Computed values

We ran DFT-r2SCAN on In4AlSb3P2 [Cm] (+1% biaxial strain in the (001) plane) (remark: without LO-TO splitting) and found that its highest-frequency Γ mode without LO–TO splitting is 399 cm⁻¹.
When MgPb₃SnS₅ [R3m, #160] (under uniaxial strain of -2.4% in the [0001] direction) is calculated with PET-OMAD-S (machine-learned potential) (remark: without LO-TO splitting), the highest-frequency Γ mode without LO–TO splitting is 277 cm⁻¹.
When LiNa2CuO2 [I4/mmm] is calculated with AM05 (remark: without LO-TO splitting), the highest-frequency Γ mode without LO–TO splitting is 763 cm⁻¹.
When CsTl₂I₃ [P-3m1, #164] (constrained to the CsK₂I₃ lattice) is calculated with PET-OMAD-S (machine-learned potential) (remark: without LO-TO splitting), the highest-frequency Γ mode without LO–TO splitting is 75 cm⁻¹.